At the PBEsol on HSE06 geometries level, Cl on C's site next to interstitial H in 4H-SiC (P63mc) (4H polytype, charge +1, spin 1/2, on the quasi-cubic site of C, about C1 symmetry) shows a total spin population on the C atoms of 0.27 electrons, a total spin population on the Cl atoms of 0.02 electrons, a total spin population on the H atoms of 0.00 electrons and a total spin population on the Si atoms of 0.70 electrons.